Calculated properties

## Mg2BN2Cl [C2/c]
r2SCAN results
static k value: 7.7

## Na$_{2}$YBiTe$_{3}$Se [Pm, no. 6], -2% biaxial strain parallel to (010)
PBEsol results
static k value: 21.5

## CdZn3W4O16 [P2]
r2SCAN results
static k value: 17.6

## KNaPb2Br6 [R3]
r2SCAN results
static k value: 18.5